Al on Cu's site in Cu (space group Fm-3m) was studied in LAK + defect scattering theory, where its specific residual resistivity (dilute limit) equals 1.31 μΩ cm per at.%.
A Zn atom (neighbours O at 1.92, 1.94, 1.97 and 2.03 Å; nearest metal Zn at 2.89 Å; 2.39 Å from the defect) at interstitial H (charge +1; as a hydroxyl; nearest metals Zn at 2.4 Å, Zn at 2.6 Å, In at 2.7 Å, In at 2.9 Å and Zn at 3.0 Å) in amorphous In-Ga-Zn-O (In:Ga:Zn = 5:1:6) was studied in DFT (r2SCAN) (remark: not checked against measurements; a learned potential made the glass; without the cell's charged background, about 0.2 eV higher per unit of positive charge; with the core hole its sign may differ), where its initial-state Zn 1s core-level binding energy shift relative to the Zn average in the defect-free film equals 0.11 eV and its initial-state Zn 1s core-level binding energy shift relative to the same atom in the defect-free structure equals 0.47 eV.
polar orthorhombic (Pca21) Hf0.5Zr0.5O2 with Mn on 3.12% of the cation sites and compensating vacancies on 1.56% of the O sites (stress-free, one quasi-random Zr16Hf15MnO63 cell) was studied in r2SCAN+rVV10, where its Bader charge of Mn (average) equals 1.50 e, its Bader charge of Hf (average) equals 2.73 e, its Bader charge of Zr (average) equals 2.69 e and its Bader charge of O (average) equals -1.36 e.
wurtzite AlN with 16.7% Sc on the cation sublattice, the Sc atoms filling neighboring basal planes in turn (variable-cell relaxation to zero stress, Al40Sc8N48 supercell) was studied in DFT (r2SCAN), where its c-axis longitudinal speed of sound under open-circuit conditions equals 10.17 km s⁻¹.
gaseous Rh(iPr-amd)(CO)⁺ (doublet, cation of: carbonyl(N,N'-diisopropylacetamidinato)rhodium) was studied in ωB97X-D3(BJ), where its zero-point energy equals 6.926 eV.
Within HSE06 on r2SCAN geometries, W-doped β-Ga2O3 (C2/m, 4.17% of Ga sites substituted, 1.6×10²¹ cm⁻³) (r2SCAN cell dimensions of the dopant-free crystal, periodic neutral dopants on 6-coordinate sites with O ligands, local point group m, spin-orbit effects excluded) (remark: not checked against measurements) is found to have a relative conduction band velocity at EF assuming one electron per dopant (doped over undoped, with the dopant-array band-folding correction) of 0.99, an unfolded conduction band (CB) weight at the Fermi level for an electron density equal to the dopant density of 97 %, a tungsten admixture in the conduction band at the level reached if each dopant gave one electron of 0.7 % and a percentage contribution of the replaced atom to the undoped conduction band, at the level it would fill to if each dopant gave one electron of 2.1 %.
Within RPBE on r2SCAN+rVV10 geometries, one Ti atom adsorbed on 2% biaxially tensile-strained free-standing pristine graphene (remark: not checked against measurements; assumes that the spin changes freely) is found to have a cross-layer diffusion barrier starting at the landing site of 6.11 eV.
Within r2SCAN+rVV10, single Pd atom on Se-deficient freestanding monolayer 1H-WSe2, two neighbouring Se atoms removed from the top surface (relaxed adsorption geometry, approach from above, periodic sheet of 79 atoms) is found to have a HOMO energy relative to the vacuum level on the atom's side of -5.27 eV and a lowest unoccupied eigenvalue aligned to the electrostatic vacuum potential on the atom's side of -4.06 eV.
Within HSE06 (relaxed in HSE06) + transition-state theory with r2SCAN prefactors, a single H substituting for one O in amorphous In–Zn oxide of composition In:Zn = 5:1 (averaged over sites) (remark: a learned potential made the glass; not checked against measurements; only 10 of 21 sites gave a value; in r2SCAN it would probably ionise first at most sites) is found to have a log10(k/s⁻¹) of the lowest-barrier metal-to-metal H hop at 100 °C, q = +1 of -7.6, a log10(k/s⁻¹) of the lowest-barrier metal-to-metal H hop at 250 °C, q = +1 of -1.7 and a log10(k/s⁻¹) of the lowest-barrier metal-to-metal H hop at 400 °C, q = +1 of 1.5.
F on C's site next to interstitial F in 4H-SiC (space group P63mc) (4H polytype, charge +1, spin 1/2, on the quasi-cubic site of C, about C1 symmetry, nucleus: Si with 1 F at 1.76 Å and 3 C at 1.83 to 1.85 Å, 3.51 Å from the atom with the most spin) was studied in r2SCAN on HSE06 geometries (remark: probably depends on the cell's size), where its Voronoi spin population of the atom equals 0.044 electrons.
Within ωB97M-V/SMD//B3LYP-D4, Si(OH)3-CH3 in water (bond at the dash intact, prior to any attack) is found to have a Wiberg index of the scissile Si–C bond to the leaving group of 0.79, a q_IAO(central Si) of 1.86 e, an IAO-derived partial atomic charge on the C being displaced of -0.95 e, an energy of the highest occupied molecular orbital of -11.130 eV and a lowest unoccupied molecular orbital (LUMO) energy (state may be diffuse) of 0.699 eV.
Within r2SCAN+rVV10 with HSE06 band edges, the point defect Si_{As} in monoclinic As2Se3 (space group P21/c) (4e Wyckoff site, 3 Se neighbours, mean distance 2.42 Å) (remark: a charge may not be stable; this method missed its lab check) is found to have a charge-state transition level (1+/0) referenced to the VBM of 1.14 eV, a donor ionization energy (1+/0) of 0.86 eV, an acceptor ionization energy (0/1−) of 1.20 eV and a charge-state transition level (0/1−) under the CBM of 0.80 eV.
Within DFT (r2SCAN), vacant O site near the boundary between non-crystalline Al2O3 and non-crystalline In3GaZn2O8 (0.4 Å into the amorphous Al2O3 from interface 2, total charge +1, reaction: H in the O vacancy → the vacancy + H on a nearby anion) (remark: one path at one site in one model; not checked against measurements) is found to have a barrier for the forward reaction of 1.69 eV.
The etch step (*Ge)GeCl3 → *GeCl + GeCl2(g) (GeCl2 leaving; once the site has reacted with 2 Cl2) on 2×1-reconstructed Si0.5Ge0.5(100) surface, one Cl per dimer atom (Ge site, starting bond distances to Cl/Cl/Cl/Ge = 2.17/2.17/2.18/2.57 Å, 1.22 nm² cell) was studied in HSE06-D3(BJ)//r2SCAN+rVV10 (remark: not checked against measurements; includes the strain of a crowded layer; one random arrangement of the alloy), where its surface reaction energy before product desorption equals -0.18 eV.
A surface Al atom (bonded to 3 O, and to C of the adsorbate; 0.5 Å above the adsorbate-free surface's top heavy atom; one of 2 alike) beside intact adsorbed MgCp2 on clean (0001) face of Al2O3 in the alpha phase (surface concentration Γ = 0.73 nm⁻²) was studied in HSE06 ΔSCF on r2SCAN+rVV10 geometries (remark: its lab check passed, but had no case like this; partly dissociated, with a bond stretched by over 18%), where its ΔEB(Al 2p3/2) relative to the substrate line equals -0.57 eV.
Within DFT (r2SCAN), an In atom (with a share of the trapped electrons; neighbours O at 2.11, 2.12, 2.15 and 2.42 Å; nearest metal Zn at 2.73 Å; 1.71 Å from the defect) at an O vacancy (charge 0; the missing O was bonded to 2 In and 2 Zn; nearest metals In at 1.7 Å, Zn at 1.9 Å, In at 2.1 Å, Zn at 2.1 Å and Ga at 3.4 Å) in a-InGaZnO4 (low density, 5.24 g/cc) (remark: not checked against measurements; a learned potential made the glass; with the core hole its sign may differ) is found to have an initial-state In 1s core-level binding energy shift relative to the In average in the defect-free film of -0.16 eV and an initial-state In 1s core-level binding energy shift relative to the same atom in the defect-free structure of 0.20 eV.
H_{i} diffusion in B2Ti (space group P6/mmm) (quantum tunneling not included, direction of highest diffusivity, lying in the (001) plane) was studied in r2SCAN+rVV10 + harmonic transition-state theory on rescaled r2SCAN geometries and vibrations (remark: not checked against measurements), where its log₁₀ D (D in m²/s) at 100 °C equals -14.3, its log₁₀ D (D in m²/s) at 400 °C equals -11.0, its log₁₀ D (D in m²/s) at 800 °C equals -9.5, its apparent activation energy of the diffusion coefficient at 400 °C equals 0.55 eV and its log₁₀ of the diffusivity prefactor in m²/s at 400 °C equals -6.9.
The point defect Zn_{Mo} in 3R-MoS2 was studied in DD-RSH-CAM, where its zero-phonon line for hole capture in charge state -2 equals 0.87 eV, its relaxation energy for hole capture in charge state -2 equals 0.08 eV, its PL band maximum ħω_max for radiative capture of a VBM hole in charge state -2 equals 0.79 eV and its emission bandwidth at 300 K for hole capture by a center of charge -2 equals 0.15 eV.
LaSi2 (space group I41/amd) (La-rich by 0.2 at.%) was studied in PBEsol + dilute-defect thermodynamics (remark: the same calculation in r2SCAN missed its lab check on diffusion in compounds; a lower path may exist), where its effective Ea of diffusion by the La vacancy mechanism at 300 °C, basal plane, sum of formation and migration energies equals 6.39 eV, its effective Ea of diffusion by the divacancy mechanism at 300 °C, basal plane, sum of formation and migration energies equals 4.90 eV, its effective activation energy for La interstitial-mediated diffusion in the basal plane at 300 °C (formation + migration) equals 5.81 eV and its effective activation energy for Si interstitial-mediated diffusion in the basal plane at 300 °C (formation + migration) equals 3.94 eV.
Within a mean-field microkinetic model on r2SCAN+rVV10//rev-vdW-DF2 (worse than guessing on published processes), thermal ALD of Ir on Ir(111) from Ir(C2H4)2(acac), then NH3 (doses: 10 Pa for 2 s then 100 Pa for 10 s, with 5 s purges, acac: acetylacetonate) (remark: this model missed its lab check; the model has no sink for the precursor's carbon, so any that stays limits growth; self-limited growth, with solid C favoured) is found to have a net Ir GPC at 300 °C of 0.31 atoms/nm².
The reaction O-H* + InMe3 → O-InMe2* + CH4 (first ligand exchange) on SiO2(101) surface (α-cristobalite) bearing 4.9 OH/nm² as single silanols (slab model with a 1.63 nm² lateral cell) was studied in transition-state theory on rev-vdW-DF2//r2SCAN+rVV10 (remark: r2SCAN+rVV10 missed its lab check on barriers), where its log₁₀ of the rate of crossing the barrier from the gas, per free site, in s⁻¹, at p = 1 Torr and T = 100 °C equals 1.9, its log₁₀ of the rate of crossing the barrier from the gas, per free site, in s⁻¹, at p = 1 Torr and T = 200 °C equals 1.4, its log₁₀ of the rate of crossing the barrier from the gas, per free site, in s⁻¹, at p = 1 Torr and T = 300 °C equals 1.2, its log₁₀ of the rate of crossing the barrier from the gas, per free site, in s⁻¹, at p = 1 Torr and T = 400 °C equals 1.0, its log10(k/s⁻¹) from the adsorbed state at 100 °C equals 5.8 and its log10(k/s⁻¹) from the adsorbed state at 200 °C equals 7.1.
Within optB88-vdW//rev-vdW-DF2, RhCl(PF3)2 on NH-precovered Rh(111) (5.7 NH/nm²) (slab area 1.57 × 10⁻¹⁴ cm² per cell) (remark: the same calculation in rev-vdW-DF2 missed its lab check on clean surfaces) is found to have an adsorption energy (negative values indicate binding) of -3.23 eV.
the gas-phase dissociation Zn(CH2Ph)Cl⁻ → Zn(CH2Ph) + Cl⁻ was studied in ωB97M-V//ωB97X-D3(BJ) (remark: not checked against measurements), where its dissociation energy D_0 equals 1.52 eV.
Br2 adsorbed on a β-Si3N4(0001) surface terminated with 6.0 NH2 nm⁻² and 6.0 NH nm⁻² (adsorbed as the whole molecule, 0.67 per square nanometre) was studied in r2SCAN+rVV10, where its distortion energy of the surface on adsorption equals 0.36 eV, its distortion energy of the adsorbate, E_dist,ads equals 0.21 eV, its interaction energy of the deformed adsorbate and surface equals -1.47 eV, its Ec^nl contribution to E_ads equals -0.24 eV, its zero-point energy change upon adsorption (ΔZPE) equals 0.02 eV and its largest harmonic wavenumber of the adsorbed species equals 215 cm-1.